transition state for F diffusion into Mo(111), fluorine coverage 1.9 nm⁻², connecting the most favorable sites on the surface and at most 2.15 Å beneath it
functional: rev-vdW-DF2
vibrational frequency of F in the fixed host (lower of two modes across the path): 222 cm⁻¹
vibrational frequency of F in the fixed host (higher of two modes across the path): 388 cm⁻¹

transition state for F diffusion into Cu(110), 1.8 F/nm², most stable surface site ↔ most stable subsurface site at 2.15–4.3 Å depth
functional: rev-vdW-DF2
remark: a whole plane shifted sideways, so it may depend on the slab's size; the saddle leads to a state with a displaced host atom
vibrational frequency of F in the fixed host (lower of two modes across the path): 162 cm⁻¹
vibrational frequency of F in the fixed host (higher of two modes across the path): 235 cm⁻¹

subsurface interstitial F under the Si-terminated hexagonal MoSi2(10-11) surface, 4 F adatoms per cell (5.6 nm⁻²), the most weakly bound one moved to its preferred site between 2.15 and 4.3 Å deep while the rest remain adsorbed
functional: rev-vdW-DF2
remark: metastable, as a structure with a displaced host atom lies lower
vibrational frequency of F in the fixed host (lowest of three modes): 267 cm⁻¹
vibrational frequency of F in the fixed host (middle of three modes): 327 cm⁻¹
vibrational frequency of F in the fixed host (highest of three modes): 484 cm⁻¹

F at a subsurface interstitial site of the Ni/Si-terminated NiSi(010) surface, b < a < c, F adlayer at 10.4 nm⁻² (6/cell), most weakly held adatom, most stable subsurface site (≤ 2.15 Å), coadsorbed atoms left on the surface
functional: rev-vdW-DF2
remark: a whole plane shifted sideways, so it may depend on the slab's size; metastable, as a structure with a displaced host atom lies lower
vibrational frequency of F in the fixed host (lowest of three modes): 194 cm⁻¹
vibrational frequency of F in the fixed host (middle of three modes): 227 cm⁻¹
vibrational frequency of F in the fixed host (highest of three modes): 479 cm⁻¹